First-principles data

Compound & Symmetry & Theory & Remark & Highest zone-center phonon frequency [cm-1] \\
\hline
V5Pt & C2/m & PET-OMat-S (machine-learned potential) & without LO-TO splitting & 328 \\
KNaPH & P3m1 & AM05 & without LO-TO splitting & 2105 \\